Q: What does DFT (PBEsol) give for S1 Se1 Si1 in I2<sub>1</sub>2<sub>1</sub>2<sub>1</sub>, orthorhombic?
A: The density is 3.272 g/cm³, the mean distance to the nearest neighbour is 2.198 Å, the lattice constant a is 5.544 Å, the lattice constant b is 5.738 Å, the lattice constant c is 8.878 Å and the mean distance from S to its 2 nearest neighbours is 2.154 Å.
As measured, S1 Se1 Si1 (phase not stated) has a density of 2.63 g/cm³ (orthorhombic, shock-synthesised).

Q: What does DFT (PBE) give for a (0 0 1) slab of karrooite (magnesium dititanate) (10.0 Å film)?
A: The ionization potential is 6.09 eV.